First-principles data

We ran HSE06 on r²SCAN geometries on an O atom (bonded to 2 In and 1 Ga; 2.98 Å from the defect) at interstitial H (charge -1; as H on metal; nearest metals In at 1.8 Å, Ga at 2.9 Å, Ga at 3.0 Å, Ga at 3.2 Å and Ga at 3.3 Å) in amorphous ternary oxide containing indium and gallium in a mole ratio of 1 to 1 (remark: such values missed their lab check; a learned potential made the glass; usually not the lowest form at this charge) and found that its C_Q(¹⁷O) is 5.16 MHz.

When an O atom (bonded to 2 In and 1 Zn; 3.96 Å from the defect) at an O vacancy holding two H (charge 0; as two H on metals; the missing O was bonded to 3 In; nearest metals In at 1.8 Å, In at 2.3 Å, In at 2.4 Å, In at 3.1 Å and In at 3.3 Å) in amorphous In-Zn oxide (In:Zn = 5:1) is calculated with r²SCAN (remark: such values missed their lab check; a learned potential made the glass), the C_Q(¹⁷O) is -3.45 MHz and the electric field gradient asymmetry parameter is 0.76.